Mg3InGa7 (Cmcm, orthorhombic); r²SCAN; resistivity × MFP, worst axis: 30.1 ×10⁻¹⁶ Ω m²